orthorhombic Ni2Si [No. 62], Cd solute, element-rich limits at μ_i = μ_i(pure element) or where a vacancy formation energy reaches zero, other compounds neglected
functional: optB86b-vdW on r2SCAN geometries
remark: the same calculation in r2SCAN missed its lab check
equilibrium activation energy for diffusion by the Ni vacancy mechanism, relative to its most stable site (Ni-rich limit): 4.31 eV
Q (V_Ni mechanism, equilibrium, Si-rich, from the most stable site): 1.36 eV